Simulation summary

## the gas-phase reaction Bi(NMe2)3 → BiH(NMe2)2 + MeN=CH2
transition-state theory on ωB97M(2)//PBE0-D3(BJ) results
remark: not checked against measurements
base-10 logarithm of the high-pressure limiting rate constant (in s⁻¹) at 200 °C: -10.2
base-10 logarithm of the high-pressure limiting rate constant (in s⁻¹) at 300 °C: -6.1
base-10 logarithm of the high-pressure limiting rate constant (in s⁻¹) at 400 °C: -3.1

## gas-phase reaction Si(OMe)3(O2CH) → SiH(OMe)3 + CO2
transition-state theory on ωB97M(2)//PBE0-D3(BJ) results
remark: not checked against measurements
base-10 logarithm of the high-pressure limiting rate constant (in s⁻¹) at 200 °C: -13.1
base-10 logarithm of the high-pressure limiting rate constant (in s⁻¹) at 300 °C: -8.5
base-10 logarithm of the high-pressure limiting rate constant (in s⁻¹) at 400 °C: -5.3

## gas-phase reaction PH2F → PH + HF
transition-state theory on ωB97M(2)//PBE0-D3(BJ) results
remark: not checked against measurements; the program warned about an electronic state; the products need a change of spin
base-10 logarithm of the high-pressure limiting rate constant (in s⁻¹) at 200 °C: -20.6
base-10 logarithm of the high-pressure limiting rate constant (in s⁻¹) at 300 °C: -14.5
base-10 logarithm of the high-pressure limiting rate constant (in s⁻¹) at 400 °C: -10.2

## gas-phase reaction ZnMe(StBu) → ZnMe(SH) + Me2C=CH2
transition-state theory on PBE0-D3(BJ) results
remark: not checked against measurements
base-10 logarithm of the high-pressure limiting rate constant (in s⁻¹) at 200 °C: -10.0
base-10 logarithm of the high-pressure limiting rate constant (in s⁻¹) at 300 °C: -5.7
base-10 logarithm of the high-pressure limiting rate constant (in s⁻¹) at 400 °C: -2.7

## gas-phase reaction SiH2Me2 → SiHMe + CH4
transition-state theory on r²SCAN-D4//PBE0-D3(BJ) results
remark: not checked against measurements
base-10 logarithm of the high-pressure limiting rate constant (in s⁻¹) at 200 °C: -18.4
base-10 logarithm of the high-pressure limiting rate constant (in s⁻¹) at 300 °C: -12.7
base-10 logarithm of the high-pressure limiting rate constant (in s⁻¹) at 400 °C: -8.7

## gas-phase reaction Hf(tBu)(OMe)3 → HfH(OMe)3 + Me2C=CH2
transition-state theory on CCSD(T)//PBE0-D3(BJ) results
remark: not checked against measurements
base-10 logarithm of the high-pressure limiting rate constant (in s⁻¹) at 200 °C: -4.1
base-10 logarithm of the high-pressure limiting rate constant (in s⁻¹) at 300 °C: -1.0
base-10 logarithm of the high-pressure limiting rate constant (in s⁻¹) at 400 °C: 1.2

## gas-phase reaction Cd(OEt)2 → CdH(OEt) + MeCHO
transition-state theory on CCSD(T)//PBE0-D3(BJ) results
remark: not checked against measurements
base-10 logarithm of the high-pressure limiting rate constant (in s⁻¹) at 200 °C: -2.7
base-10 logarithm of the high-pressure limiting rate constant (in s⁻¹) at 300 °C: 0.1
base-10 logarithm of the high-pressure limiting rate constant (in s⁻¹) at 400 °C: 2.1

## gas-phase reaction ZnH(SMe) → Zn + MeSH
transition-state theory on CCSD(T)//PBE0-D3(BJ) results
remark: not checked against measurements
base-10 logarithm of the high-pressure limiting rate constant (in s⁻¹) at 200 °C: -14.0
base-10 logarithm of the high-pressure limiting rate constant (in s⁻¹) at 300 °C: -9.2
base-10 logarithm of the high-pressure limiting rate constant (in s⁻¹) at 400 °C: -5.8

## the gas-phase reaction RuHBr2 → RuBr + HBr
transition-state theory on CCSD(T)//PBE0-D3(BJ) results
remark: not checked against measurements; the saddle lies below the separated products; spin-orbit coupling is treated only roughly; the program warned about an electronic state
base-10 logarithm of the high-pressure limiting rate constant (in s⁻¹) at 200 °C: -8.2
base-10 logarithm of the high-pressure limiting rate constant (in s⁻¹) at 300 °C: -4.0
base-10 logarithm of the high-pressure limiting rate constant (in s⁻¹) at 400 °C: -0.9

## gas-phase reaction BMe2(OMe) → BHMe2 + HCHO
transition-state theory on CCSD(T)//PBE0-D3(BJ) results
remark: not checked against measurements
base-10 logarithm of the high-pressure limiting rate constant (in s⁻¹) at 200 °C: -14.7
base-10 logarithm of the high-pressure limiting rate constant (in s⁻¹) at 300 °C: -9.8
base-10 logarithm of the high-pressure limiting rate constant (in s⁻¹) at 400 °C: -6.4

## gas-phase reaction BEtCl2 → BHCl2 + C2H4
transition-state theory on r²SCAN-D4//PBE0-D3(BJ) results
remark: not checked against measurements
base-10 logarithm of the high-pressure limiting rate constant (in s⁻¹) at 200 °C: -7.4
base-10 logarithm of the high-pressure limiting rate constant (in s⁻¹) at 300 °C: -3.9
base-10 logarithm of the high-pressure limiting rate constant (in s⁻¹) at 400 °C: -1.4

## gas-phase reaction SnH3F → SnH2 + HF
transition-state theory on ωB97M-V//PBE0-D3(BJ) results
remark: not checked against measurements
base-10 logarithm of the high-pressure limiting rate constant (in s⁻¹) at 200 °C: -10.0
base-10 logarithm of the high-pressure limiting rate constant (in s⁻¹) at 300 °C: -5.8
base-10 logarithm of the high-pressure limiting rate constant (in s⁻¹) at 400 °C: -2.9

## gas-phase reaction Sb(OEt)3 → Sb(OH)(OEt)2 + C2H4
transition-state theory on ωB97M-V//PBE0-D3(BJ) results
remark: not checked against measurements
base-10 logarithm of the high-pressure limiting rate constant (in s⁻¹) at 200 °C: -15.1
base-10 logarithm of the high-pressure limiting rate constant (in s⁻¹) at 300 °C: -10.1
base-10 logarithm of the high-pressure limiting rate constant (in s⁻¹) at 400 °C: -6.6

## gas-phase reaction SnCl3(NiPr2) → SnCl3(NHiPr) + propene
transition-state theory on ωB97M(2)//PBE0-D3(BJ) results
remark: not checked against measurements
base-10 logarithm of the high-pressure limiting rate constant (in s⁻¹) at 200 °C: -18.2
base-10 logarithm of the high-pressure limiting rate constant (in s⁻¹) at 300 °C: -12.7
base-10 logarithm of the high-pressure limiting rate constant (in s⁻¹) at 400 °C: -8.8

## gas-phase reaction SiH3(OtBu) → SiH3(OH) + Me2C=CH2
transition-state theory on CCSD(T)//PBE0-D3(BJ) results
remark: not checked against measurements
base-10 logarithm of the high-pressure limiting rate constant (in s⁻¹) at 200 °C: -13.1
base-10 logarithm of the high-pressure limiting rate constant (in s⁻¹) at 300 °C: -8.4
base-10 logarithm of the high-pressure limiting rate constant (in s⁻¹) at 400 °C: -5.1

## gas-phase reaction AsH2(NEt2) → AsH2(NHEt) + C2H4
transition-state theory on r²SCAN-D4//PBE0-D3(BJ) results
remark: not checked against measurements
base-10 logarithm of the high-pressure limiting rate constant (in s⁻¹) at 200 °C: -14.6
base-10 logarithm of the high-pressure limiting rate constant (in s⁻¹) at 300 °C: -9.7
base-10 logarithm of the high-pressure limiting rate constant (in s⁻¹) at 400 °C: -6.2

## the gas-phase reaction BiH2(vinyl) → BiH3 + C2H2
transition-state theory on CCSD(T)//ωB97M-V results
remark: not checked against measurements; a lower saddle may have been missed
base-10 logarithm of the high-pressure limiting rate constant (in s⁻¹) at 200 °C: -16.9
base-10 logarithm of the high-pressure limiting rate constant (in s⁻¹) at 300 °C: -11.5
base-10 logarithm of the high-pressure limiting rate constant (in s⁻¹) at 400 °C: -7.7

## gas-phase reaction Sc(OtBu)3 → Sc(OH)(OtBu)2 + Me2C=CH2
transition-state theory on PBE0-D3(BJ) results
remark: not checked against measurements
base-10 logarithm of the high-pressure limiting rate constant (in s⁻¹) at 200 °C: -16.4
base-10 logarithm of the high-pressure limiting rate constant (in s⁻¹) at 300 °C: -11.4
base-10 logarithm of the high-pressure limiting rate constant (in s⁻¹) at 400 °C: -7.8

## gas-phase reaction Sc(tBu)3 → ScH(tBu)2 + Me2C=CH2
transition-state theory on r²SCAN-D4//PBE0-D3(BJ) results
remark: not checked against measurements; the saddle lies below the separated products
base-10 logarithm of the high-pressure limiting rate constant (in s⁻¹) at 200 °C: 5.8
base-10 logarithm of the high-pressure limiting rate constant (in s⁻¹) at 300 °C: 7.1
base-10 logarithm of the high-pressure limiting rate constant (in s⁻¹) at 400 °C: 8.1

## gas-phase reaction Bi(NiPr2)3 → BiH(NiPr2)2 + iPrN=CMe2
transition-state theory on ωB97M-V//PBE0-D3(BJ) results
remark: not checked against measurements
base-10 logarithm of the high-pressure limiting rate constant (in s⁻¹) at 200 °C: -7.5
base-10 logarithm of the high-pressure limiting rate constant (in s⁻¹) at 300 °C: -3.9
base-10 logarithm of the high-pressure limiting rate constant (in s⁻¹) at 400 °C: -1.3

## the gas-phase reaction Pb(OiPr)4 → Pb(OH)(OiPr)3 + propene
transition-state theory on r²SCAN-D4//ωB97M-V results
remark: not checked against measurements
base-10 logarithm of the high-pressure limiting rate constant (in s⁻¹) at 200 °C: -10.5
base-10 logarithm of the high-pressure limiting rate constant (in s⁻¹) at 300 °C: -6.2
base-10 logarithm of the high-pressure limiting rate constant (in s⁻¹) at 400 °C: -3.1

## gas-phase reaction SnEt4 → SnHEt3 + C2H4
transition-state theory on ωB97M-V//PBE0-D3(BJ) results
remark: not checked against measurements
base-10 logarithm of the high-pressure limiting rate constant (in s⁻¹) at 200 °C: -21.6
base-10 logarithm of the high-pressure limiting rate constant (in s⁻¹) at 300 °C: -15.4
base-10 logarithm of the high-pressure limiting rate constant (in s⁻¹) at 400 °C: -11.0

## gas-phase reaction BMe2(OEt) → BMe2(OH) + C2H4
transition-state theory on CCSD(T)//PBE0-D3(BJ) results
remark: not checked against measurements
base-10 logarithm of the high-pressure limiting rate constant (in s⁻¹) at 200 °C: -16.6
base-10 logarithm of the high-pressure limiting rate constant (in s⁻¹) at 300 °C: -11.3
base-10 logarithm of the high-pressure limiting rate constant (in s⁻¹) at 400 °C: -7.5

## gas-phase reaction AlH2(NEt2) → AlH + HNEt2
transition-state theory on ωB97M(2)//PBE0-D3(BJ) results
remark: not checked against measurements; the program warned about an electronic state
base-10 logarithm of the high-pressure limiting rate constant (in s⁻¹) at 200 °C: -18.2
base-10 logarithm of the high-pressure limiting rate constant (in s⁻¹) at 300 °C: -12.7
base-10 logarithm of the high-pressure limiting rate constant (in s⁻¹) at 400 °C: -8.8

## gas-phase reaction Si(NEt2)(OMe)3 → SiH(OMe)3 + EtN=CHMe
transition-state theory on CCSD(T)//PBE0-D3(BJ) results
remark: not checked against measurements
base-10 logarithm of the high-pressure limiting rate constant (in s⁻¹) at 200 °C: -21.9
base-10 logarithm of the high-pressure limiting rate constant (in s⁻¹) at 300 °C: -15.8
base-10 logarithm of the high-pressure limiting rate constant (in s⁻¹) at 400 °C: -11.5

## gas-phase reaction Ga(vinyl)3 → GaH(vinyl)2 + C2H2
transition-state theory on r²SCAN-D4//PBE0-D3(BJ) results
remark: not checked against measurements
base-10 logarithm of the high-pressure limiting rate constant (in s⁻¹) at 200 °C: -9.4
base-10 logarithm of the high-pressure limiting rate constant (in s⁻¹) at 300 °C: -5.3
base-10 logarithm of the high-pressure limiting rate constant (in s⁻¹) at 400 °C: -2.3

## gas-phase reaction BH2(nPr) → BH3 + propene
transition-state theory on ωB97M(2)//ωB97M-V results
remark: not checked against measurements; the saddle lies below the separated products
base-10 logarithm of the high-pressure limiting rate constant (in s⁻¹) at 200 °C: 3.0
base-10 logarithm of the high-pressure limiting rate constant (in s⁻¹) at 300 °C: 4.9
base-10 logarithm of the high-pressure limiting rate constant (in s⁻¹) at 400 °C: 6.1

## gas-phase reaction GeH3(iBu) → GeH2 + isobutane
transition-state theory on r²SCAN-D4//PBE0-D3(BJ) results
remark: not checked against measurements
base-10 logarithm of the high-pressure limiting rate constant (in s⁻¹) at 200 °C: -11.7
base-10 logarithm of the high-pressure limiting rate constant (in s⁻¹) at 300 °C: -7.3
base-10 logarithm of the high-pressure limiting rate constant (in s⁻¹) at 400 °C: -4.2

## gas-phase reaction Pb(OiPr)4 → PbH(OiPr)3 + Me2CO
transition-state theory on r²SCAN-D4//PBE0-D3(BJ) results
remark: not checked against measurements
base-10 logarithm of the high-pressure limiting rate constant (in s⁻¹) at 200 °C: -3.0
base-10 logarithm of the high-pressure limiting rate constant (in s⁻¹) at 300 °C: 0.1
base-10 logarithm of the high-pressure limiting rate constant (in s⁻¹) at 400 °C: 2.2

## gas-phase reaction InCl2(NEt2) → InCl2(NHEt) + C2H4
transition-state theory on ωB97M-V//PBE0-D3(BJ) results
remark: not checked against measurements; the program warned about an electronic state
base-10 logarithm of the high-pressure limiting rate constant (in s⁻¹) at 200 °C: -18.2
base-10 logarithm of the high-pressure limiting rate constant (in s⁻¹) at 300 °C: -12.7
base-10 logarithm of the high-pressure limiting rate constant (in s⁻¹) at 400 °C: -8.7

## gas-phase reaction Te(NHMe)2 → TeH(NHMe) + HN=CH2
transition-state theory on ωB97M(2)//PBE0-D3(BJ) results
remark: not checked against measurements
base-10 logarithm of the high-pressure limiting rate constant (in s⁻¹) at 200 °C: -9.8
base-10 logarithm of the high-pressure limiting rate constant (in s⁻¹) at 300 °C: -5.7
base-10 logarithm of the high-pressure limiting rate constant (in s⁻¹) at 400 °C: -2.9

## the gas-phase reaction Te(NHtBu)2 → Te(NH2)(NHtBu) + Me2C=CH2
transition-state theory on r²SCAN-D4//PBE0-D3(BJ) results
remark: not checked against measurements
base-10 logarithm of the high-pressure limiting rate constant (in s⁻¹) at 200 °C: -12.8
base-10 logarithm of the high-pressure limiting rate constant (in s⁻¹) at 300 °C: -8.2
base-10 logarithm of the high-pressure limiting rate constant (in s⁻¹) at 400 °C: -5.0